Calculated properties

PdO2 [P-3m1] | SCAN+rVV10 | reciprocal of the direction-averaged inverse hole effective mass: 3.053 mₑ
InTl<sub>7</sub>S<sub>4</sub> [P3m1, trigonal] | HSE06 | reciprocal of the direction-averaged inverse hole effective mass: 0.834 mₑ | Hill-averaged shear modulus G<sub>H</sub>: 5.85 GPa | Hill Young's modulus E<sub>H</sub>: 14.95 GPa | largest normal-mode wavenumber at the simulation cell's Brillouin-zone center: 215.3 cm-1 | enthalpy of mixing ΔH<sub>mix</sub> from the P-3m1 end members In<sub>2</sub>S and Tl<sub>2</sub>S: -2.094 meV/atom | isotropic Poisson ratio (VRH): 0.278
Al<sub>6</sub>As<sub>5</sub>Sb [C222, orthorhombic] | PBEsol | reciprocal of the direction-averaged inverse hole effective mass: 0.257 mₑ | Hill-averaged shear modulus G<sub>H</sub>: 37.09 GPa | Hill Young's modulus E<sub>H</sub>: 94.24 GPa | isotropic Poisson ratio (VRH): 0.271 | Vickers hardness H<sub>V</sub> from an empirical formula: 5.600 GPa
TlCs<sub>4</sub>I<sub>5</sub> [I4, tetragonal] | r2SCAN+SOC (remark: doubtful) | reciprocal of the direction-averaged inverse hole effective mass: 3.144 mₑ